Simulation summary

Q: What does binary-encounter-Bethe (BEB) theory on G0W0 levels//ωB97X-D3(BJ) give for gaseous RuCl2(CO) (name: carbonyldichlororuthenium) (remark: not checked against measurements)?
A: The peak total electron-impact ionisation cross-section is 15.2 Å² and the peak position of the electron-impact ionization cross section is 76 eV.

Task: estimate the binary-encounter-Bethe (BEB) theory on G0W0 levels//ωB97X-D3(BJ) result for gaseous Nb(NEt2)2 (name: bis(diethylamido)niobium) (remark: not checked against measurements).
Answer: peak total electron-impact ionisation cross-section 36.9 Å² and peak position of the electron-impact ionization cross section 69 eV

Q: What does binary-encounter-Bethe (BEB) theory on G0W0 levels//ωB97X-D3(BJ) give for gaseous Si(OMe)3(acac) (name: (acetylacetonato)trimethoxysilane) (remark: this method missed its lab check)?
A: The peak total electron-impact ionisation cross-section is 33.3 Å².

Task: estimate the binary-encounter-Bethe (BEB) theory on G0W0 levels//ωB97X-D3(BJ) result for gaseous IrCp(thf) (name: (cyclopentadienyl)(tetrahydrofuran)iridium) (remark: not checked against measurements; a ground state's spin is unsure).
Answer: peak total electron-impact ionisation cross-section 36.4 Å² and peak position of the electron-impact ionization cross section 68 eV

Q: What does binary-encounter-Bethe (BEB) theory on Hartree-Fock orbitals with an ωB97M-V threshold give for gaseous SnMeF2 (name: difluoro(methyl)tin) (remark: this method missed its lab check)?
A: The peak total electron-impact ionisation cross-section is 7.72 Å².

Task: estimate the binary-encounter-Bethe (BEB) theory on G0W0 levels//ωB97X-D3(BJ) result for gaseous Ni(CO)(PH3) (name: carbonyl(phosphine)nickel) (remark: not checked against measurements).
Answer: peak total electron-impact ionisation cross-section 13.5 Å² and peak position of the electron-impact ionization cross section 86 eV

Q: What does binary-encounter-Bethe (BEB) theory on G0W0 levels//ωB97X-D3(BJ) give for gaseous PCl2(NEt2) (name: dichloro(diethylamino)phosphine) (remark: this method missed its lab check)?
A: The peak total electron-impact ionisation cross-section is 24.2 Å².

Q: What does binary-encounter-Bethe (BEB) theory on G0W0 levels//ωB97X-D3(BJ) give for gaseous CrO2H2 (name: dihydridodioxochromium) (remark: not checked against measurements)?
A: The peak total electron-impact ionisation cross-section is 7.13 Å² and the peak position of the electron-impact ionization cross section is 96 eV.

Task: estimate the binary-encounter-Bethe (BEB) theory on G0W0 levels//ωB97X-D3(BJ) result for gaseous InH2(tBu) (name: (tert-butyl)dihydridoindium) (remark: this method missed its lab check).
Answer: peak total electron-impact ionisation cross-section 17.4 Å²

Task: estimate the binary-encounter-Bethe (BEB) theory on G0W0 levels//ωB97X-D3(BJ) result for gaseous HCNH (name: iminomethyl radical) (remark: this method missed its lab check).
Answer: peak total electron-impact ionisation cross-section 4.52 Å²

Q: What does binary-encounter-Bethe (BEB) theory on G0W0 levels//ωB97X-D3(BJ) give for gaseous VCp(OH) (name: (cyclopentadienyl)(hydroxo)vanadium) (remark: not checked against measurements)?
A: The peak total electron-impact ionisation cross-section is 18.6 Å² and the peak position of the electron-impact ionization cross section is 76 eV.

Task: estimate the binary-encounter-Bethe (BEB) theory on G0W0 levels//ωB97X-D3(BJ) result for gaseous Ga(NHMe)3 (name: tris(methylamido)gallium) (remark: this method missed its lab check).
Answer: peak total electron-impact ionisation cross-section 20.4 Å²